According to rev-vdW-DF2, the reaction MoO2(acac)2* → MoO2(CH3C(O)CHC(CH2)O)(acac)* + H* on Mo(321) (acac: acetylacetonate) (remark: this method missed its lab check) has a forward activation barrier from the adsorbed reactant of 0.14 eV and a transition-state energy relative to the gas-phase reactant of -6.58 eV.
At the rev-vdW-DF2 level, the dissociation step H2(a) → 2 H(a) on Ru(0001) bearing an adlayer of 1.3 EtCp per square nanometre (in-plane cell area 1.59 nm²) (remark: this method missed its lab check on clean surfaces' barriers; an adsorbed state may be short-lived) shows a forward activation barrier from the adsorbed reactant of 0.05 eV.